[RPBE//rev-vdW-DF2] the reaction MoOCl3* → MoOCl2* + Cl* on Mo(110) precovered with 14.3 Al per nm², 1.12 nm² cell: ETS relative to the gas-phase reactant = -1.84 eV, change in apparent activation energy relative to the clean surface, both measured from the gas phase = 1.17 eV
[optB88-vdW//rev-vdW-DF2] Ru(CO)4* → Ru(CO)3* + CO* on Ru(0001) with 7.9 CO/nm² preadsorbed, A = 1.02 nm² (remark: the same calculation in rev-vdW-DF2 missed its lab check on clean surfaces' barriers; only an estimate, as no saddle converged): ETS relative to the gas-phase reactant = -2.95 eV